{"compound": "HgLi2Se3SiTe", "space_group": "Cc", "method": "MACE-MPA-0 (machine-learned potential)", "Hill shear modulus [GPa]": 11.74, "Young's modulus E in the Hill approximation [GPa]": 30.82, "highest zone-center phonon frequency of the computed cell [cm⁻¹]": 418.3, "energy relative to the Cm ordering [meV atom⁻¹]": -7.821, "Voigt-Reuss-Hill Poisson ratio ν_VRH": 0.313, "polycrystalline P-wave velocity [km s⁻¹]": 3.028}
{"compound": "CFN", "space_group": "I4mm", "system": "at p = 4 GPa", "method": "PET-OMAD-S+D3(BJ) (machine-learned potential)", "frequency of the lowest Γ-point optical mode (negative values denote imaginary frequencies) [cm⁻¹]": 195.5}
{"compound": "zinc zirconium fluoride ZnZrF6", "space_group": "P-31c", "method": "DFT-PBEsol", "volume [Å³/atom]": 14.0}
{"compound": "SrCa4Ag5 intermetallic", "space_group": "P4/mmm", "system": "(001) biaxial strain, ε = -0.5%", "method": "PET-OMat-S (machine-learned potential)", "strain energy per atom [meV atom⁻¹]": 0.179, "direction-averaged in-plane stress σ_ip (positive for tension) [GPa]": -0.215}